Crystal, System, Method, Remark, Result
Zn_6 cluster on the clean AlN(101̄0) surface, lowest heaped or upright form, r2SCAN+rVV10, -, shortest Zn-Zn distance within the cluster 2.39 Å; shortest distance to a surface N atom 1.98 Å; net Bader charge on the cluster 0.04 e; net Hirshfeld spin moment on the cluster 0.0 μB; adhesion energy against the free cluster frozen in this shape (positive if bound) 6.43 eV
cluster of 2 Zn atoms on the clean Ti termination of TiN(111), lowest flat-lying form, PBEsol, the slab's magnetism may be an artefact, shortest Zn-Zn distance within the cluster 2.79 Å; shortest distance to a surface Ti atom 2.55 Å; net Bader charge on the cluster -0.98 e; net Hirshfeld spin moment on the cluster 0.0 μB; adhesion energy against the free cluster frozen in this shape (positive if bound) 3.77 eV